According to DFT (r2SCAN), silver at the aluminum position (site 3 of 3) in orthorhombic Al6Ru [#63] (1 in 24) has a lattice constant a of 7.548 Å, a lattice constant b of 6.542 Å, a lattice constant c of 8.850 Å, a mean distance from the doped site to its 11 nearest neighbours of 2.844 Å and a change in volume per atom of 0.745 %. At the DFT (PBEsol) level, the (100) surface of Pd8As2P [C2/m] (6.7 Å film) shows a density of states within about 0.2 eV of the Fermi level of 0.445 states/eV per atom. According to DFT (r2SCAN), Co substituting for V in Rb2LiVF6 [Fm-3m] (1 in 4) has a net spin moment of the cell of 8.627 μB and a largest spin moment on one atom of 2.918 μB. At the PET-OMat-S (machine-learned potential) level, the (111) surface of Rh3Ni [Pm-3m] (8.6 Å film) shows a surface energy of 1.87 J/m2. At the hybrid DFT (HSE06) level, orthorhombic IrHf2Si2 [#71] shows a calculated band gap of 0.00 eV. At the hybrid DFT (HSE06) level, the (100) surface of Mg2CdZn2Se5 [Imm2] (4.1 Å film) shows a surface energy of 0.32 J/m2. According to DFT (r2SCAN), monoclinic Ga3In3Zn2Sr2 [#5] has a mean distance from In to its nearest neighbour of 2.677 Å and a mean distance from Ga to its nearest neighbour of 2.617 Å. At the DFT (r2SCAN) level, the (11-20) surface of BaCuZn2 [R3m] (4.3 Å film) shows a calculated band gap of 0.00 eV.